First-principles data

Ni₅Rh₄Ru in P3m1, ε_biax = +2.25% in the (0001) plane by PET-OMat-S (machine-learned potential) => atomic volume 13.0 Å3/atom
ordered TiSe₁.₅Te₀.₅ in P3m1 by hybrid DFT (HSE06) => calculated minimum direct band gap 0.785 eV